At the r2SCAN level, a Ga atom (bonded to 4 O; 3.87 Å from the defect) at interstitial H (charge -1; as H on metal; nearest metals In at 1.8 Å, Ga at 1.8 Å, Zn at 2.8 Å, Ga at 3.0 Å and In at 3.1 Å) in amorphous In-Ga-Zn-O (In:Ga:Zn = 2:3:1) (remark: not checked against measurements; a learned potential made the glass; usually not the lowest form at this charge; without the cell's charged background, about 0.2 eV higher per unit of positive charge; with the core hole its sign may differ) shows a Ga 1s binding energy shift in the initial-state approximation, relative to the Ga mean in the pristine film of 0.25 eV and an initial-state gallium 1s core-electron binding energy minus that of the same atom without the defect of -0.01 eV.
According to r2SCAN, a Ga atom (bonded to 4 O; 3.85 Å from the defect) (the higher in shift of 2 such) at interstitial H (charge -1; as a hydroxyl; nearest metals Ga at 2.4 Å, Ga at 2.5 Å, Zn at 2.5 Å, Zn at 2.7 Å and In at 2.9 Å) in low-density a-InGaZnO4 model with ρ = 5.53 g·cm⁻³ (remark: not checked against measurements; a learned potential made the glass; metals trap two of the electrons, and in HSE06 such forms are almost never as stable as charge +1; includes a lasting rearrangement of the glass; without the cell's charged background, about 0.2 eV higher per unit of positive charge; with the core hole its sign may differ) has a Ga 1s binding energy shift in the initial-state approximation, relative to the Ga mean in the pristine film of 0.29 eV and an initial-state gallium 1s core-electron binding energy minus that of the same atom without the defect of -0.02 eV.
According to r2SCAN, a Ga atom (bonded to 4 O; 3.45 Å from the defect) at interstitial H (charge -1; as H on metal; nearest metals Zn at 1.7 Å, In at 1.9 Å, Zn at 2.5 Å, Ga at 3.0 Å and In at 3.1 Å) in amorphous In-Ga-Zn-O (In:Ga:Zn = 3:1:1) (remark: not checked against measurements; a learned potential made the glass; usually not the lowest form at this charge; without the cell's charged background, about 0.2 eV higher per unit of positive charge; with the core hole its sign may differ) has a Ga 1s binding energy shift in the initial-state approximation, relative to the Ga mean in the pristine film of -0.23 eV and an initial-state gallium 1s core-electron binding energy minus that of the same atom without the defect of -0.34 eV.
According to r2SCAN, a Ga atom (bonded to 4 O; 3.58 Å from the defect) at an O vacancy holding one H (charge +1; as H on metal; the missing O was bonded to 1 In and 2 Ga; nearest metals Ga at 1.7 Å, In at 2.2 Å, Ga at 2.8 Å, In at 3.4 Å and Ga at 3.6 Å) in non-crystalline In-Ga oxide of metal composition In:Ga = 1:1 (remark: not checked against measurements; a learned potential made the glass; includes a lasting rearrangement of the glass; without the cell's charged background, about 0.2 eV higher per unit of positive charge; with the core hole its sign may differ) has a Ga 1s binding energy shift in the initial-state approximation, relative to the Ga mean in the pristine film of -0.02 eV and an initial-state gallium 1s core-electron binding energy minus that of the same atom without the defect of -0.08 eV.
According to r2SCAN, a Ga atom (bonded to 4 O; to 5 O without the defect; 3.82 Å from the defect) at interstitial H (charge +1; as a hydroxyl; nearest metals Ga at 2.3 Å, Ga at 2.4 Å, Ga at 2.5 Å, Ga at 2.8 Å and Ga at 3.4 Å) in non-crystalline In-Ga oxide of metal composition In:Ga = 1:5 (remark: not checked against measurements; a learned potential made the glass; includes a lasting rearrangement of the glass; without the cell's charged background, about 0.2 eV higher per unit of positive charge; with the core hole its sign may differ) has a Ga 1s binding energy shift in the initial-state approximation, relative to the Ga mean in the pristine film of -0.32 eV and an initial-state gallium 1s core-electron binding energy minus that of the same atom without the defect of 0.05 eV.
At the r2SCAN level, a Ga atom (bonded to 4 O; 3.44 Å from the defect) at interstitial H (charge -1; as a hydroxyl; nearest metals Zn at 2.4 Å, Zn at 2.4 Å, Ga at 3.1 Å, In at 3.4 Å and Ga at 3.4 Å) in amorphous In-Ga-Zn oxide (In:Ga:Zn = 1:1:4) (remark: not checked against measurements; a learned potential made the glass; metals trap two of the electrons, and in HSE06 such forms are almost never as stable as charge +1; without the cell's charged background, about 0.2 eV higher per unit of positive charge; with the core hole its sign may differ) shows a Ga 1s binding energy shift in the initial-state approximation, relative to the Ga mean in the pristine film of 0.13 eV and an initial-state gallium 1s core-electron binding energy minus that of the same atom without the defect of 0.05 eV.
According to r2SCAN, a Ga atom (bonded to 5 O; 3.99 Å from the defect) at an O vacancy (charge 0; the missing O was bonded to 4 Ga; nearest metals Ga at 1.4 Å, Ga at 2.0 Å, Ga at 2.1 Å, Ga at 2.2 Å and Ga at 3.4 Å) in Ga2O3 in the amorphous phase (remark: not checked against measurements; a learned potential made the glass; with the core hole its sign may differ) has a Ga 1s binding energy shift in the initial-state approximation, relative to the Ga mean in the pristine film of 0.28 eV and an initial-state gallium 1s core-electron binding energy minus that of the same atom without the defect of 0.12 eV.
At the r2SCAN level, a Ga atom (bonded to 4 O; 3.46 Å from the defect) at an O vacancy (charge +2; the missing O was bonded to 2 In and 1 Zn; nearest metals In at 2.2 Å, Zn at 2.4 Å, In at 2.4 Å, In at 3.1 Å and Zn at 3.2 Å) in amorphous In-Ga-Zn oxide (In:Ga:Zn = 2:1:1) (remark: not checked against measurements; a learned potential made the glass; without the cell's charged background, about 0.2 eV higher per unit of positive charge; with the core hole its sign may differ) shows a Ga 1s binding energy shift in the initial-state approximation, relative to the Ga mean in the pristine film of -0.16 eV and an initial-state gallium 1s core-electron binding energy minus that of the same atom without the defect of 0.00 eV.
At the r2SCAN level, a Ga atom (bonded to 4 O; to 5 O without the defect; 3.34 Å from the defect) at interstitial H (charge +1; as a hydroxyl; nearest metals In at 2.7 Å, Ga at 2.9 Å, In at 2.9 Å, Ga at 3.2 Å and Ga at 3.3 Å) in amorphous In-Ga-Zn-O (In:Ga:Zn = 1:2:1) (remark: not checked against measurements; a learned potential made the glass; includes a lasting rearrangement of the glass; without the cell's charged background, about 0.2 eV higher per unit of positive charge; with the core hole its sign may differ) shows a Ga 1s binding energy shift in the initial-state approximation, relative to the Ga mean in the pristine film of -0.27 eV and an initial-state gallium 1s core-electron binding energy minus that of the same atom without the defect of -0.02 eV.